Computed values

With GGA-PBE, we obtain for Sc2InGaO6 (#146) (R3-ordered, unlike-pair fraction 46%) an energy relative to the R3 order with 54% unlike pairs of -3.643 meV/atom.